LAK on r2SCAN geometries run on β-Ga2O3 (C2/m) with Se on 5.56% of the O sites (3.2×10²¹ cm⁻³), periodic array of neutral dopants, site beside 3 Ga (1 of them tetrahedral), at the undoped r2SCAN lattice, no spin-orbit coupling (remark: not checked against measurements; the valence band edge is ill-defined) finished: calculated mean energy of the lowest dopant-induced gap band relative to the valence-band maximum = 0.13 eV, calculated lower edge of the lowest in-gap impurity band relative to the VBM = -0.34 eV, calculated lowest in-gap IB top above the VBM = 0.48 eV, occupation of the lowest impurity band in the band gap = 100 %, fraction on Se of the lowest impurity band in the gap = 26 %, share of the lowest impurity band in the gap residing on Se's neighboring atoms = 11 %
LAK on r2SCAN geometries run on β-Ga2O3 (C2/m) with Se on 1.11% of the O sites (6.3×10²⁰ cm⁻³), periodic array of neutral dopants, site beside 3 Ga (1 of them tetrahedral), at the undoped r2SCAN lattice, no spin-orbit coupling (remark: not checked against measurements) finished: calculated mean energy of the lowest dopant-induced gap band relative to the valence-band maximum = 0.20 eV, calculated lower edge of the lowest in-gap impurity band relative to the VBM = 0.18 eV, calculated lowest in-gap IB top above the VBM = 0.22 eV, occupation of the lowest impurity band in the band gap = 100 %, fraction on Se of the lowest impurity band in the gap = 21 %, share of the lowest impurity band in the gap residing on Se's neighboring atoms = 8 %